{"compound": "ScAsSe", "space_group": "I4/mmm, #139", "system": "neutral arsenic vacancy defect (Vac_As), 30 atoms/cell", "method": "DFT-r2SCAN", "calculated ε(lowest unoccupied) − ε(highest occupied) [eV]": 0.000}
{"compound": "ordered Sc0.625In0.375N", "space_group": "Fmm2, #42", "system": "neutral interstitial nitrogen (N_i), 48 atoms/cell", "method": "DFT-PBEsol", "calculated ε(lowest unoccupied) − ε(highest occupied) [eV]": 0.375}
{"compound": "In7GaP8", "space_group": "Fmm2", "system": "neutral P-on-In antisite (site 1 of 3), 32-atom cell", "method": "r2SCAN+D3(BJ)-ATM", "calculated ε(lowest unoccupied) − ε(highest occupied) [eV]": 0.000}
{"compound": "Cs2Al2P2S", "space_group": "C2/m, #12", "system": "neutral phosphorus antisite on the sulfur site (P_S), 35 atoms/cell", "method": "DFT-PBEsol", "calculated ε(lowest unoccupied) − ε(highest occupied) [eV]": 0.361}
{"compound": "CdHg3SeTe3", "space_group": "Amm2", "method": "HSEsol+SOC", "calculated ε(lowest unoccupied) − ε(highest occupied) [eV]": 0.030}
{"compound": "In4Al3As4Sb3", "space_group": "Cm, #8", "system": "substitutional silicon on the aluminum site (Si_Al) (next to 3 As and 1 Sb), 1-in-9 replacement", "method": "DFT-HSE06", "calculated ε(lowest unoccupied) − ε(highest occupied) [eV]": 0.000}
{"compound": "stannite Cu2CdSiTe4", "space_group": "I-42m, #121", "system": "substitutional arsenic on the cadmium site (As_Cd), 1-in-4 replacement", "method": "DFT (LDA)", "calculated ε(lowest unoccupied) − ε(highest occupied) [eV]": 0.000}
{"compound": "Cu2ZnSnS4", "space_group": "I-42m, #121", "system": "substitutional cadmium on the copper site (Cd_Cu), 1-in-10 replacement", "method": "DFT-PBEsol", "calculated ε(lowest unoccupied) − ε(highest occupied) [eV]": 0.000}
{"compound": "CaFeTeO6", "space_group": "P312, #149", "system": "neutral hydrogen interstitial defect (H_i), 27 atoms/cell", "method": "r2SCAN0", "calculated ε(lowest unoccupied) − ε(highest occupied) [eV]": 0.868, "total spin magnetic moment of the cell [μB]": 13, "largest atomic spin magnetic moment [μB]": 3.883}
{"compound": "Ba2LaNbO6", "space_group": "C2/m, #12", "system": "substitutional iridium on the niobium site (Ir_Nb), 1-in-4 replacement", "method": "optB88-vdW", "calculated ε(lowest unoccupied) − ε(highest occupied) [eV]": 0.050}
{"compound": "ordered In0.75Ga0.25As", "space_group": "P3m1, #156", "method": "HSE03", "calculated ε(lowest unoccupied) − ε(highest occupied) [eV]": 0.186}
{"compound": "ordered InP0.75Sb0.25", "space_group": "Pmm2, #25", "system": "substitutional selenium on the phosphorus site (Se_P) (site 1 of 2), 1-in-12 replacement", "method": "DFT-PBEsol", "calculated ε(lowest unoccupied) − ε(highest occupied) [eV]": 0.000}